* rhombohedral SbTlF$_6$ [R$\bar{3}$, #148]: PET-MAD-S 1.6 (machine-learned potential) lowest optical phonon frequency at Γ (imaginary shown as negative) 41.89 1/cm
* VRuCoAg [Pmmm]: PET-OMat-S (machine-learned potential) lowest optical phonon frequency at Γ (imaginary shown as negative) -70.01 1/cm
* monoclinic ordered CdS$_{0.75}$Te$_{0.25}$ [Pm, #6]: PBEsol lowest optical phonon frequency at Γ (imaginary shown as negative) 28.57 1/cm
* trigonal Ca$_4$TaNbO$_9$ [P3c1, #158]: MACE-MPA-0 (machine-learned potential) lowest optical phonon frequency at Γ (imaginary shown as negative) 59.72 1/cm